P hopping along Si¹⁺-Si²⁺-O at a Si(110)/SiO2 interface, model C (entry 38: Si-Si 2.36 Å, Si-O-Si 139°) at -1.2% strain by HSE => energy change in the hop 0.290 eV
Ge hopping along O-Si⁴⁺-O at a Si(110)/SiO2 interface, model D (around 28: Si-O-Si 158° and 135°) by r²SCAN (CP2K, relaxed, arrangements: 3) => energy change in the hop -0.720 eV
Si migration along O-Si⁴⁺-O in amorphous SiO2 (model B, around site 19, Si-O-Si angles 127° and 144°) by HSE06 (VASP, on a learned potential's structure) => energy change in the hop -3.69 eV
S diffusion along the Si⁰–Si³⁺–O pathway at a thick Si(001)/SiO2 interface (model H, entry 22, Si–Si distance 2.42 Å, Si–O–Si angle 142°) by HSE => energy change in the hop 2.74 eV